Calculated properties

* InSnI₃ in No. 148, (112̄0) surface, 8.0 Å thin film: DFT (PBEsol) electron affinity 3.65 eV